Q: What does r2SCAN+rVV10//rev-vdW-DF2 give for atomic H adsorbed on Ni/Si-terminated NiSi(111) precovered with 1.9 (Cp) per nm² (surface cell area 1.54 nm²) (remark: the same calculation in rev-vdW-DF2 missed its lab check on clean surfaces; the clean surface's cell may differ in width)?
A: The coverage-induced change in adsorption energy from the clean surface (positive if weaker) is 0.04 eV.

Q: What does r2SCAN+rVV10//rev-vdW-DF2 give for Al(C2H5)3 adsorbed on Al-terminated θ-CuAl2(001) precovered with 1.1 acac per nm² (1.83 nm² cell, acac: acetylacetonate) (remark: the same calculation in rev-vdW-DF2 missed its lab check on clean surfaces; the surface itself rearranges; it may split as it lands; the clean surface's cell may differ in width)?
A: The coverage-induced change in adsorption energy from the clean surface (positive if weaker) is -0.24 eV.

Q: What does r2SCAN+rVV10//rev-vdW-DF2 give for Ru(PF3) on P-precovered Ru(0001) (5.9 P/nm²) (surface cell area 1.02 nm²) (remark: the same calculation in rev-vdW-DF2 missed its lab check on clean surfaces; the surface itself rearranges; a bond is so stretched that an adsorbate may be little more than its pieces; a ligand is bound by another atom than usual)?
A: The coverage-induced change in adsorption energy from the clean surface (positive if weaker) is -0.80 eV.

Q: What does rev-vdW-DF2 give for chd adsorbed on Rh(111) precovered with 1.9 acac per nm² (1.57 nm² cell, acac: acetylacetonate, chd: 1,3-cyclohexadiene) (remark: this method missed its lab check on clean surfaces; the clean surface's cell may differ in width)?
A: The coverage-induced change in adsorption energy from the clean surface (positive if weaker) is 0.36 eV.

Task: estimate the optB88-vdW//rev-vdW-DF2 result for AlH3(N(CH3)3) adsorbed on Al/Ni-terminated NiAl(110) precovered with 2.4 acac per nm² (1.64 nm² cell, acac: acetylacetonate) (remark: the same calculation in rev-vdW-DF2 missed its lab check on clean surfaces; the clean surface's cell may differ in width).
Answer: coverage-induced change in adsorption energy from the clean surface (positive if weaker) 0.05 eV

Q: What does rev-vdW-DF2 give for O atom adsorbed on Mo(110) at an O precoverage of 6.8 nm⁻² (surface cell area 1.75 nm²) (remark: this method missed its lab check on clean surfaces; the clean surface's cell may differ in width)?
A: The coverage-induced change in adsorption energy from the clean surface (positive if weaker) is 0.39 eV.

Q: What does rev-vdW-DF2 give for SiCl3 on Si-terminated tetragonal MoSi2(112) with 7.3 preadsorbed N atoms per nm² (surface cell area 1.24 nm²) (remark: this method missed its lab check on clean surfaces; the surface itself rearranges; the layer rearranges into a lower form than its reference; an adsorbed state may be short-lived; may include a further rebuilding of the surface)?
A: The coverage-induced change in adsorption energy from the clean surface (positive if weaker) is 0.42 eV.

Q: What does RPBE//rev-vdW-DF2 give for SiH4 on CH3CH(CH3)O-covered C54 TiSi2(111) (Si-terminated, initially 4.4 CH3CH(CH3)O/nm²) (surface cell area 1.36 nm²) (remark: the same calculation in rev-vdW-DF2 missed its lab check on clean surfaces; the surface itself rearranges; the layer rearranges into a lower form than its reference; an adsorbed state may be short-lived; it may split as it lands; a pose with a barely broken bond is lower; the search may have missed a lower arrangement of the layer)?
A: The coverage-induced change in adsorption energy from the clean surface (positive if weaker) is -0.02 eV.